Computed values

Mn5Al8 (space group C2/m) by r2SCAN meta-GGA → net spin moment 0.00 μB/atom
ThSe (101) surface (space group I41md) by r2SCAN+rVV10 → surface energy per unit area 1.19 J/m2
NaBiTiO4 (100) surface (space group Pbcm) by band alignment (HSE06, as a correction to r2SCAN+rVV10) → minimum band offset relative to CdTe (HSE06) -0.29 eV, HSE06 valence band offset (hole barrier) from CdTe at the most stable surface -0.29 eV, HSE06 conduction band offset relative to CdTe for the most stable surface 2.26 eV
ThMg2Si2 (space group P-3m1) by r2SCAN meta-GGA → compression modulus 72 GPa